Simulation summary

Zr<sub>2</sub>TaAu (space group #47) | r²SCAN | volume per atom: 20 Å^3/atom
ScPdAl3 (space group Pnma) | r²SCAN | volume per atom: 18 Å^3/atom